Computed values

| formula | symmetry | method | remark | magnetization M [μ_B/atom] |
|---|---|---|---|---|
| TaNbTe4 | P2/m | DFT-LDA | - | 0.00 |
| LiBO2 | I-42d | r²SCAN+rVV10 | - | 0.00 |
| ZrBrClF | P2_1/m | rev-vdW-DF2 | - | 0.00 |
| TcBe4C3 | R-3m | r²SCAN | the magnetic order is undecided | 0.00 |
| Tl2SBr6 | Fm-3m | r²SCAN+rVV10 | - | 0.00 |
| Li19Cu6Cl17 | Cmmm | optB86b-vdW | - | 0.00 |
| CaAlO(BO3) | Ccc2 | r²SCAN | - | 0.00 |
| Mo2MnRh3 | P4/mmm | r²SCAN | - | 0.00 |
| Ca2MgAsN | Ima2 | r²SCAN | - | 0.00 |
| SnSbSF3 | Pm | r²SCAN | - | 0.00 |
| Li6SrIr | R-3m | r²SCAN | - | 0.00 |
| NiTiS2 | P-4m2 | r²SCAN | - | 0.00 |